| Formula | Symmetry | System | Method | Remark | Result |
|---|---|---|---|---|---|
| ScAl | Pm-3m, no. 221 | free-standing [100] nanowire (d = 1.52 nm), wire stoichiometry Al16Sc16, 32 atoms in the 1D unit cell, temperature 300 K, axial current flow | PBEsol on rescaled r²SCAN geometries | not checked against measurements | ballistic conductance 7.66 G₀; ballistic conductance per cross-sectional area 0.331 ×10¹⁵ S/m²; ratio to the bulk's ballistic conductance per area 0.890; ratio to the bulk's conductivity (at the same constant relaxation time) 0.535; share of the ballistic conductance in the majority spin channel 50 % |
| TiAl | P4/mmm, no. 123 | free-standing [110] nanowire (d = 1.14 nm), indexed on the four-atom cell, periodic unit of 18 atoms (Al9Ti9), 300 K, current along the nanowire | RPBE on rescaled r²SCAN geometries | not checked against measurements | ballistic conductance 6.61 G₀; ballistic conductance per cross-sectional area 0.487 ×10¹⁵ S/m²; ratio to the bulk's ballistic conductance per area 0.578; ratio to the bulk's conductivity (at the same constant relaxation time) 0.400; share of the ballistic conductance in the majority spin channel 55 % |
| Al3Hf | I4/mmm, no. 139 | free-standing [100] nanowire (d = 0.62 nm), D0₂₂ structure, 7 atoms per repeat, Al5Hf2, 300 K, current along the wire axis | PBEsol + non-self-consistent spin-orbit coupling on rescaled r²SCAN geometries | not checked against measurements; run without spin, though it may be magnetic | ballistic conductance (Fermi level shifted by -0.2 eV) 1.34 G₀; ballistic conductance (Fermi level shifted by -0.1 eV) 1.44 G₀; ballistic conductance (Fermi level shifted by +0.1 eV) 3.09 G₀; ballistic conductance (Fermi level shifted by +0.2 eV) 3.25 G₀ |
| Pd2Al3 | P-3m1, no. 164 | free-standing [0001] nanowire (d = 0.63 nm), wire stoichiometry Al6Pd4, 10 atoms in the 1D unit cell, temperature 300 K, axial current flow | RPBE on rescaled r²SCAN geometries | not checked against measurements; gapped, so only thermal carriers conduct and the value is very unsure | ballistic conductance 0.0162 G₀; ballistic conductance per cross-sectional area 0.0040 ×10¹⁵ S/m²; ratio to the bulk's ballistic conductance per area 0.0087; ratio to the bulk's conductivity (at the same constant relaxation time) 0.0039 |
| TiSi2 | Cmcm, no. 63 | free-standing [001] nanowire (d = 0.95 nm), wire stoichiometry Ti6Si12, 18 atoms in the 1D unit cell, temperature 300 K, axial current flow | RPBE on rescaled r²SCAN geometries | not checked against measurements; its moments gain little, and may vanish with more k-points | ballistic conductance 3.81 G₀; ballistic conductance per cross-sectional area 0.404 ×10¹⁵ S/m²; ratio to the bulk's ballistic conductance per area 1.11; ratio to the bulk's conductivity (at the same constant relaxation time) 0.588 |
| Al3Ir | P6_3/mmc, no. 194 | free-standing [2-1-10] nanowire (d = 1.35 nm), wire stoichiometry Al30Ir10, 40 atoms in the 1D unit cell, temperature 300 K, axial current flow | PBEsol on rescaled r²SCAN geometries | not checked against measurements | ballistic conductance 8.58 G₀; ballistic conductance per cross-sectional area 0.465 ×10¹⁵ S/m²; ratio to the bulk's ballistic conductance per area 1.73; ratio to the bulk's conductivity (at the same constant relaxation time) 1.47 |
| OsSi | Pm-3m, no. 221 | free-standing [100] nanowire (d = 0.81 nm), wire stoichiometry Os6Si6, 12 atoms in the 1D unit cell, temperature 300 K, axial current flow | RPBE on rescaled r²SCAN geometries | not checked against measurements; functionals differ widely on its moments; its moments gain little, and may vanish with more k-points | ballistic conductance 6.21 G₀; ballistic conductance per cross-sectional area 0.909 ×10¹⁵ S/m²; ratio to the bulk's ballistic conductance per area 1.99; ratio to the bulk's conductivity (at the same constant relaxation time) 0.543 |
| PtAl2 | Fm-3m, no. 225 | free-standing [100] nanowire (d = 0.82 nm), wire stoichiometry Al12Pt6, 18 atoms in the 1D unit cell, temperature 300 K, axial current flow | RPBE on rescaled r²SCAN geometries | not checked against measurements | ballistic conductance (Fermi level shifted by -0.2 eV) 3.26 G₀; ballistic conductance (Fermi level shifted by -0.1 eV) 3.83 G₀; ballistic conductance (Fermi level shifted by +0.1 eV) 3.58 G₀; ballistic conductance (Fermi level shifted by +0.2 eV) 2.39 G₀ |
| Ta2Si | I4/mcm, no. 140 | free-standing [100] nanowire (d = 0.83 nm), wire stoichiometry Ta14Si7, 21 atoms in the 1D unit cell, temperature 300 K, axial current flow | r2SCAN meta-GGA | not checked against measurements; magnetic here, unlike the bulk, perhaps spuriously; functionals differ widely on its moments; another spin state competes; another spin state is nearly tied, and may conduct very differently | ballistic conductance (Fermi level shifted by -0.2 eV) 1.20 G₀; ballistic conductance (Fermi level shifted by -0.1 eV) 1.66 G₀; ballistic conductance (Fermi level shifted by +0.1 eV) 1.76 G₀; ballistic conductance (Fermi level shifted by +0.2 eV) 1.03 G₀ |
| Ta2N | P-3m1, no. 164 | free-standing [2-1-10] nanowire (d = 0.81 nm), wire stoichiometry Ta8N4, 12 atoms in the 1D unit cell, temperature 300 K, axial current flow | PBEsol on rescaled r²SCAN geometries | not checked against measurements | ballistic conductance (Fermi level shifted by -0.2 eV) 3.73 G₀; ballistic conductance (Fermi level shifted by -0.1 eV) 2.80 G₀; ballistic conductance (Fermi level shifted by +0.1 eV) 3.86 G₀; ballistic conductance (Fermi level shifted by +0.2 eV) 4.15 G₀ |
| Pt2Al3 | P-3m1, no. 164 | free-standing [2-1-10] nanowire (d = 0.76 nm), wire stoichiometry Al7Pt5, 12 atoms in the 1D unit cell, temperature 300 K, axial current flow | PBEsol on rescaled r²SCAN geometries | not checked against measurements | ballistic conductance (Fermi level shifted by -0.2 eV) 3.51 G₀; ballistic conductance (Fermi level shifted by -0.1 eV) 2.49 G₀; ballistic conductance (Fermi level shifted by +0.1 eV) 4.43 G₀; ballistic conductance (Fermi level shifted by +0.2 eV) 3.59 G₀ |
| Pd2Si | P-62m | free-standing 0.96 nm diameter [2-1-10] nanowire, 33 atoms per repeat, as Pd22Si11, 300 K, current along the wire | r2SCAN meta-GGA | not checked against measurements; partly reconstructed from the ideal cut | ballistic conductance 3.35 G₀; ballistic conductance per cross-sectional area 0.360 ×10¹⁵ S/m²; ratio to the bulk's ballistic conductance per area 1.01; ratio to the bulk's conductivity (at the same constant relaxation time) 0.382 |